Calculated properties

Task: estimate the HSE06 with spin–orbit coupling result for GaAs/In0.4375Al0.5625As0.0625P0.9375 (substrate: GaAs(001)).
Answer: CBM of the second layer relative to the first layer 0.178 eV

Q: What does HSE06 with spin–orbit coupling give for InAlP (50% In)/AlAs (substrate: GaAs(110))?
A: The CBM of the second layer relative to the first layer is -0.072 eV.

Q: What does HSE06 with spin–orbit coupling give for In0.1875Al0.1875Ga0.625N/In0.375Al0.625N on GaN(0001) (remark: the electron barrier from the first layer into the second missed its lab check)?
A: The CBM of the second layer relative to the first layer is -0.144 eV and the calculated band gap of the second layer is 2.882 eV.

Task: estimate the HSE06 with spin–orbit coupling result for Si0.28125Ge0.71875/Si0.90625Sn0.09375 on Si0.5Ge0.5(001) (remark: the electron barrier from the first layer into the second missed its lab check).
Answer: CBM of the second layer relative to the first layer -0.316 eV

Q: What does HSE06 with spin–orbit coupling give for InP/In0.875Ga0.125P0.75Sb0.25 (substrate: InAs(001))?
A: The CBM of the second layer relative to the first layer is -0.030 eV and the calculated band gap of the second layer is 0.636 eV.

Q: What does HSE06 with spin–orbit coupling give for Ge/Al0.3125Ga0.6875P0.625Sb0.375 (substrate: Ge(110)) (remark: this method failed a lab check: barrier for electrons)?
A: The CBM of the second layer relative to the first layer is 0.165 eV.

Q: What does HSE06 with spin–orbit coupling give for In0.3125Al0.375Ga0.3125As0.25Sb0.75/InAs (substrate: InAs(001))?
A: The CBM of the second layer relative to the first layer is -0.986 eV and the calculated band gap of the first layer is 0.877 eV.

Task: estimate the HSE06 with spin–orbit coupling result for SiGe (90.625% Ge)/InAlP (43.75% In) (substrate: Ge(110)) (remark: this method failed a lab check: barrier for electrons).
Answer: CBM of the second layer relative to the first layer 0.156 eV